1. the gas-phase dissociative electron attachment e⁻ + MoCl4Br → MoCl3Br + Cl⁻: CCSD(T)//ωB97X-D3(BJ) (remark: not checked against measurements; some of this molecule's thresholds have a large triples correction) thermochemical threshold energy at 0 K -1.66 eV
2. amorphous Ga-Zn oxide (Ga:Zn = 1:1), O atom (bonded to 2 Ga and 1 Zn; 3.21 Å from the defect) at an O vacancy holding one H (charge +1; as H on metal; the missing O was bonded to 2 Ga and 1 Zn; nearest metals Zn at 1.9 Å, Ga at 2.0 Å, Ga at 3.1 Å, Zn at 3.3 Å and Zn at 3.5 Å): HSE06 on r2SCAN geometries (remark: such values missed their lab check; a learned potential made the glass) quadrupole coupling C_Q of ¹⁷O 5.89 MHz